At the r2SCAN meta-GGA level, Fe2Pt3Ni2 (space group I4mm, tetragonal) shows a N(E) within ~0.2 eV of EF of 0.848 states/eV per atom, a spin polarization near the Fermi level of -60.37 % and a largest local spin magnetic moment μ_spin of 3.198 μB. At the r2SCAN meta-GGA level, Mg2Zn3Te2O3 (space group P1, triclinic) shows a reciprocal of the direction-averaged inverse hole effective mass of 1.221 mₑ. According to HSE06+D3, C8H10 (space group P21/c) (at 3 GPa) (remark: doubtful) has a reciprocal of the direction-averaged inverse hole effective mass of 3.289 mₑ. At the PET-OMat-S (machine-learned potential) level, NbRuFeIn (space group F-43m) shows a formation energy from the elements of -0.07 eV atom⁻¹. According to SCAN+rVV10, CdHg2Zn3Se6 (space group Pmm2, orthorhombic) has a calculated electronic band gap of 0.43 eV. At the SevenNet-l3i5 (machine-learned potential) level, Co4PtAl5 (space group P4/mmm, tetragonal) (under biaxial strain of +1.6% in the (001) plane, other dimensions fixed) shows an elastic strain energy of 7.336 meV per atom and an average in-plane stress (tensile positive) of 5.824 GPa. According to DFT (PBEsol), MoNbCN (space group C2/m, monoclinic) has a formation energy from the elements of -0.56 eV atom⁻¹. According to r2SCAN meta-GGA, Co3CuNi4 (space group Cm) (+1.5% biaxial strain in the (001) plane) has a N(E) within ~0.2 eV of EF of 0.922 states/eV per atom, a spin polarization near the Fermi level of -69.53 %, a largest local spin magnetic moment μ_spin of 2.020 μB, an elastic strain energy of 6.450 meV per atom and an average in-plane stress (tensile positive) of 6.097 GPa. At the HSE06 hybrid DFT level, V5Mo2 (space group I4/mmm) shows a N(E) within ~0.2 eV of EF of 0.935 states/eV per atom. According to r2SCAN meta-GGA, AgInSTe (space group R3m, rhombohedral) has a formation energy from the elements of -0.33 eV atom⁻¹. At the evGW@r2SCAN level, chalcopyrite copper gallium sulfide (uniaxial strain ε = +1.5% along [100]) shows a calculated Eg^dir of 2.057 eV. In experiments on unstrained CuGaS2 (chalcopyrite, I-42d), the band gap is 2.43 eV (300 K). At the SCAN0 level, Cs2LaYO4 (space group P2/m) shows a calculated electronic band gap of 4.63 eV. According to DFT (PBEsol), Ni8AuInSn2 (space group P3m1, trigonal) (at 16 gigapascals) has a mean atomic volume of 12.3 A^3/atom. According to HSEsol, GdAgO2 (space group P63/mmc, hexagonal) has a calculated electronic band gap of 3.84 eV. At the DFT (PBEsol) level, YSc2Ge4 (space group Immm, orthorhombic) shows a Debye temperature (elastic) of 317.0 K. At the r2SCAN meta-GGA level, Ba2CoAuN (space group P4/mmm, tetragonal) shows a N(E) within ~0.2 eV of EF of 0.447 states/eV per atom.